Calculated properties

Sr2NbHfO6 (space group P4/mmm, No. 123) (at 8 GPa) was studied in DFT (r2SCAN), where its lattice parameter a equals 4.015 Å, its lattice parameter c equals 8.056 Å, its density ρ equals 6.940 g/cm3, its average nearest-neighbor distance ⟨dNN⟩ equals 2.170 Å and its average distance from the Nb site to its 6 nearest neighbors equals 2.004 Å. ordered Mg0.5Zn0.5O (space group R-3m, No. 166) (-1.5% uniaxial strain along [0001]) was studied in DFT (PBEsol), where its lattice parameter a equals 3.018 Å, its lattice parameter c equals 14.40 Å, its density ρ equals 5.336 g/cm3, its average nearest-neighbor distance ⟨dNN⟩ equals 2.106 Å, its shortest bond length from O to its first coordination sphere equals 2.097 Å and its distance from oxygen to the furthest atom in its first coordination sphere equals 2.135 Å.